Simulation summary

TaNbO5 [#25] by PBE0@PBE => theoretical widest gap near the Fermi level 4.655 eV, theoretical gap between filled and empty levels 4.655 eV
Ga6BiPO14 [#160] by GFN1-xTB (tight binding) => bulk modulus 90 GPa
Si2CGe [#160], (11-20)-oriented surface, d_slab = 6.7 Å by PBE+D3(BJ) (remark: doubtful: it includes the strain energy of another functional's geometry) => surface energy 0.9 J/m²
Pb2SnSe3 [#164], Bi-for-Sn substitution, 1/4 substitution by PBE => substitution energy 0.6 eV
TiNbGe2Si2 [C2] by PBEsol => energy of formation -0.5 eV per atom
Pt2GeSi, (100) thin film, ≈7-Å-thick layer with the outermost Ge substituted by Pb, indices in the ordered crystal's lattice basis by LDA => density of states within about 0.2 eV of the Fermi level 0.411 states/eV per atom
BaCa2F6 [#164], (10-10)-oriented surface, d_slab = 7.0 Å by PBEsol => surface energy 0.5 J/m²
Pb4HfZrSn2O12 [#38] by PBE => mean electron mass 0.44 electron masses